DFT results

## an isolated pair of neutral Si and As atoms, lowest electronic state found, classical scattering by the repulsive part of the potential, by centre-of-mass energy
scalar-relativistic CCSD(T) results
remark: not checked against measurements
transport cross section at 100 eV: 3.30 Å²
transport cross section at 300 eV: 1.89 Å²
transport cross section at 1000 eV: 0.966 Å²
transport cross section at 3000 eV: 0.447 Å²

## Mo in Im-3m, cubic, freestanding 1.82-nm-thick (111)-oriented thin film, thickness of 20 atomic planes
RPBE on rescaled r²SCAN geometries results
remark: this method missed its lab check on elements' work functions
work function Φ: 3.79 eV

## zinc oxide (ZnO), silver substituting for zinc (Ag_Zn), charge 0, spin 1/2, about C3v symmetry, nucleus: Zn with 4 O at 1.94 to 1.98 Å, 3.3 Å from the atom with the most spin, mean of 6 alike
HSE06 hybrid DFT results
remark: the isotropic part lacks core polarization
zinc-67 hyperfine interaction along the principal axis of weakest coupling: -1.39 MHz
⁶⁷Zn principal hyperfine coupling constant (intermediate in magnitude): -1.51 MHz
⁶⁷Zn A-tensor principal value (largest by magnitude): -1.74 MHz

## isolated neutral Mg–La diatomic system, lowest state found, referenced to the free atoms
scalar-relativistic MP2 results
remark: not checked against measurements; less sure, as one determinant describes the pair poorly
pair interaction energy at an interatomic distance of 2.4 Å: 1.399 eV

## reaction between adsorbed H2O and one oxygen adatom forming 2 surface-bound OH species on the (10-15) face of ruthenium
rev-vdW-DF2 results
remark: this method missed its lab check; the barrier may be too low, as DFT didn't follow the whole path
activation barrier with respect to the separately adsorbed reactants: 0.48 eV

## BN in F-43m, interstitial H, in the lowest form on its migration path
HSE06 hybrid DFT results
remark: not checked against measurements
P_min (q = +1, EF at VBM), lowest principal value of the elastic dipole tensor Pij (P > 0 for expansion): 3.4 eV
intermediate principal value of the elastic dipole tensor (positive = expansive) for charge state +1, Fermi level at the VBM: 5.6 eV
largest eigenvalue of the defect force-dipole tensor at charge +1, with the Fermi level at the valence band edge (positive when the defect expands the lattice): 21.2 eV

## adsorbate-free MgO(100), reaction Mg(Me2amd)* + H(Me2amd)(g) → Mg(Me2amd)2* + H* (on O) (Me2amd = N,N'-dimethylacetamidinate) at a top Mg atom (originally bonded to 5 O), 1.41 nm² supercell
rev-vdW-DF2//r²SCAN+rVV10 results
remark: not checked against measurements; a state may be metastable
ΔE_rxn for the ligand-uptake step: -0.12 eV

## Si(111), with one H on each top Si atom, ordered monolayer of the alkene C4H8 (Si-H* + R-CH=CH2 → Si-CH2CH2R*, R = ethyl), 3.13 molecules per nm², 2 per cell
r²SCAN+rVV10 on rev-vdW-DF2 geometries results
remark: this kind of calculation missed its lab check; such changes were mostly too negative
Φ_coated − Φ_uncoated (step in E_vac at zero band bending): -0.64 eV

## gas-phase reaction GaMe2(OiPr) + H2O → GaMe(OH)(OiPr) + CH4
ωB97M(2)//PBE0-D3(BJ) results
remark: not checked against measurements; the barrier from the reactants' complex may be much higher
one-step barrier height in enthalpy at 298 K with respect to the free reactants: 66.0 kJ/mol

## polar orthorhombic (Pca21) HfO2 with In on 3.12% of the cation sites and Nb on 3.12% of the cation sites, stress-free, one quasi-random Hf30InNbO64 cell
r2SCAN meta-GGA results
remark: not checked against measurements
bulk modulus (Voigt–Reuss–Hill average): 215 GPa
modulus of rigidity (Hill average): 115 GPa

## hydroxyl-covered monoclinic HfO2(001) with 7.6 bridged OH groups per nm², band of the bend of OH bonded to two Hf (the highest in wavenumber of 3 such; one mode per cell) at the reacting site after the step O-H* + SiMe3(NMe2) → O-SiMe3* + HNMe2, 1.1 nm² surface cell
rev-vdW-DF2 results
remark: such values missed their lab check in r2SCAN+rVV10; the product may have lower forms
band position (harmonic approximation): 1167 cm^-1

## the gas-phase dissociative electron attachment e⁻ + Sb(SH)3 → Sb(SH)2 + SH⁻
CCSD(T)//ωB97X-D3(BJ) results
remark: not checked against measurements
reaction threshold energy from thermochemistry at 0 K: 0.27 eV

## pseudomorphic Ni on V(100)
r²SCAN+rVV10 results
in-plane biaxial strain relative to the film's own bulk fcc (100) (positive = tensile): 21.4 %
coherency strain relative to bcc (100) with the same volume per atom (tensile positive): 8.2 %

## bare CoSi2(111), ending in a Si-Co-Si trilayer, Al atom (in C4H10AlO; bonded to O and C, and to Co of the surface) of reacted AlMe2(OiPr) (split into C4H10AlO (on Co and Si) and CH3 (on Si)), coverage 0.91 per nm²
RPBE ΔSCF on r²SCAN+rVV10 geometries results
remark: its lab check passed, but had no case like this; its calibration, in a metal, may not carry over; other products may be lower
EB(Al 2p3/2) (EF = 0, calibrated to one experimental line): 73.30 eV

## amorphous indium gallium zinc oxide with an atomic ratio of In:Ga:Zn = 3:2:1, O atom (bonded to 4 In at 2.09 to 2.42 Å), undefected host, quenched structure no. 1
r2SCAN meta-GGA results
remark: such values missed their lab check; a learned potential made the glass
C_Q (e²qQ/h) of ¹⁷O: 3.07 MHz
electric-field-gradient (EFG) asymmetry η: 0.57

## C54 TiSi2(001) homojunction with 11.9 F at./nm² at the interface, stack given bottom-up, no twist between close-packed rows, shortest axis a, longest axis c
DFT (PBEsol) results
remark: the same calculation in r2SCAN missed its lab check; an idealized interface; the parted faces rebuild; a lower structure may exist
work of separation along the weakest cleavage plane: 0.48 J/m2

## an isolated pair of neutral Ar atoms, lowest electronic state found, spin-unrestricted
scalar-relativistic r²SCAN results
mean-square total spin ⟨S²⟩ at a distance of 0.45 Å: 2.00
mean-square total spin ⟨S²⟩ at a distance of 0.5 Å: 2.00
mean-square total spin ⟨S²⟩ at a distance of 0.6 Å: 2.01
mean-square total spin ⟨S²⟩ at a distance of 0.7 Å: 2.40
mean-square total spin ⟨S²⟩ at a distance of 0.8 Å: 2.00
mean-square total spin ⟨S²⟩ at a distance of 0.9 Å: 2.00

## gaseous NiOBr, name: bromooxonickel
ωB97X-D3(BJ) results
harmonic vibrational frequency of mode 1 of 4 (ascending order): 97 cm^-1
harmonic vibrational frequency of mode 2 of 4 (ascending order): 104 cm^-1
harmonic vibrational frequency of mode 3 of 4 (ascending order): 295 cm^-1
harmonic vibrational frequency of mode 4 of 4 (ascending order): 434 cm^-1

## amorphous InGaZnO4 of low density (5.53 g/cm³), O atom (bonded to 2 In, 1 Ga and 1 Zn at 1.80 to 2.48 Å), defect-free, quenched sample 5
r²SCAN with semicore states results
remark: such values missed their lab check; a learned potential made the glass
C_Q (e²qQ/h) of ¹⁷O: 2.76 MHz

## AlN(0001), with NH2 on three in four of the top Al atoms and NH3 on the rest, reaction Ru(chd)(CO)3 → Ru(chd)(CO)2* + CO (Ru(chd)(CO)3 = tricarbonyl(1,3-cyclohexadiene)ruthenium), 1.00 nm² cell, gas at 10 Pa
transition-state theory on r²SCAN+rVV10 results
remark: this method missed its lab check on sticking probabilities; the polar slab has an unscreened field
log10 of the net turnover frequency in s⁻¹ at 150 °C, neglecting competing reactions: -18.8
log10 of the net turnover frequency in s⁻¹ at 250 °C, neglecting competing reactions: -15.3
log10 of the net turnover frequency in s⁻¹ at 350 °C, neglecting competing reactions: -12.8
log10 of the net turnover frequency in s⁻¹ at 450 °C, neglecting competing reactions: -11.1

## gas-phase electron-impact dissociative ionization e + FeO(OH)2 → FeO(OH)⁺ + OH + 2e
r²SCAN-D4//ωB97X-D3(BJ) results
remark: not checked against measurements
reaction threshold energy from thermochemistry at 0 K: 12.60 eV

## SiGe (F-43m) with a substitutional thallium concentration of 1.5×10²¹ cm⁻³ (6.25% of the germanium sublattice), ordered alloy supercell, periodic charge-neutral doping, pristine r2SCAN lattice constants, SOC not included
TASK on r²SCAN geometries results
remark: not checked against measurements
Ev(doped) − Ev(undoped) for the lowest sublevel of the split edge: -1.042 eV
spectral weight (SW) of the lowest of the levels split from the top of the valence band: 12 %
energy shift upon doping of the second-lowest component of the split valence band maximum: 0.338 eV
spectral weight of the second-lowest sublevel of the split valence band edge: 85 %

## single Cl dopant replacing a host atom 2.2 Å under the Ir(111) surface
r²SCAN+rVV10 on rescaled rev-vdW-DF2 geometries results
remark: the same calculation in rev-vdW-DF2 missed its lab check on pure metals
ΔE for host + HCl(g) → host with Cl replacing one Ir + ½ H2(g) + Ir(s): 4.79 eV
segregation energy ΔE_seg referenced to a like site 4.4 Å beneath the surface (negative values favour this site): -0.42 eV

## Al,Ti-codoped polar orthorhombic (Pca2_1) ZrO2 with Al on 12.5% and Ti on 6.25% of the cation sites and compensating vacancies on 3.12% of the O sites, at zero stress, single quasirandom Zr26Al4Ti2O62 supercell without domain walls, tensor axes: 1 long axis, 3 along P (P = 0 in fluorite)
r2SCAN meta-GGA results
remark: not checked against measurements
elastic constant C11: 240 GPa
elastic constant C22: 329 GPa
elastic constant C33: 307 GPa
elastic constant C23: 111 GPa
elastic constant C13: 51 GPa
elastic constant C12: 103 GPa